We ran LDA + Kubo-Greenwood on PBEsol geometries on randomly placed W atoms on Al sites in CuAl2 in I4/mcm (11.9 per 100 lattice sites, or 18% of the Al sites, atoms at rest, averaged over directions) (remark: a cell changed shape, which a film might not allow) and found that its residual resistivity is 119 μΩ cm and its residual resistivity per defect concentration is 10 μΩ cm per % of sites.
When amorphous Ti36Si54N10 (melt-quenched, atoms at rest) is calculated with r2SCAN + Kubo-Greenwood on PBEsol geometries (remark: this method missed its lab check on glasses; glasses richer in Si come out far too low; quenched so fast that a real film may be bonded otherwise; a learned potential made the glass), the residual resistivity is 184 μΩ cm.
When randomly placed W atoms on Al sites in cubic NiAl in Pm-3m, no. 221 (Al-site fraction 24%, overall site fraction 11.8/100, no phonons, direction-averaged) is calculated with LDA + Kubo-Greenwood on PBEsol geometries, the residual resistivity is 127 μΩ cm and the residual resistivity per defect concentration is 11 μΩ cm per % of sites.
When randomly placed Zr atoms on Ti sites in orthorhombic TiSi2 in Fddd, no. 70 (Ti-site fraction 36%, overall site fraction 11.9/100, no phonons, direction-averaged) is calculated with LDA + Kubo-Greenwood on PBEsol geometries (remark: the extrapolation to zero broadening is over 20% unsure; may be somewhat high, as the method gives the perfect crystal a resistivity too), the residual resistivity is 4.5 μΩ cm and the residual resistivity per defect concentration is 0.38 μΩ cm per % of sites.
We ran r2SCAN + Kubo-Greenwood on PBEsol geometries on randomly placed Ir atoms on Al sites in Al in Fm-3m (2.9 per 100 lattice sites, atoms at rest, averaged over directions) and found that its residual resistivity is 12.0 μΩ cm and its residual resistivity per defect concentration is 4.2 μΩ cm per % of sites.
When Ta45N30O25 in the amorphous state (quenched from the liquid, stationary atoms) is calculated with r2SCAN + Kubo-Greenwood on PBEsol geometries (remark: this method missed its lab check on glasses; the true value may be far higher, owing to localization; a learned potential made the glass), the residual resistivity is 565 μΩ cm.
When randomly placed Al atoms on Ni sites in cubic Ni3Al in Pm-3m, no. 221 (2.9 per 100 lattice sites, i.e. 4% of the Ni sublattice, ferromagnetic initialization, static lattice, directionally averaged, two-current model) is calculated with LDA + Kubo-Greenwood on PBEsol geometries (remark: the extrapolation to zero broadening is over 20% unsure; may be somewhat high, as the method gives the perfect crystal a resistivity too; spin mixing could raise it; spin-orbit coupling, which is left out, would probably raise it; any ferromagnetism of this host is weak, and may not be real), the residual resistivity is 24.1 μΩ cm and the residual resistivity per defect concentration is 8.4 μΩ cm per % of sites.
When randomly placed Sc atoms on Al sites in ScAl in Pm-3m (6.1 per 100 lattice sites, or 12% of the Al sites, begun with parallel moments, atoms at rest, averaged over directions, two spin channels in parallel) is calculated with PBEsol + Kubo-Greenwood (remark: spin mixing could raise it; relaxed without spin), the residual resistivity is 136 μΩ cm and the residual resistivity per defect concentration is 22 μΩ cm per % of sites.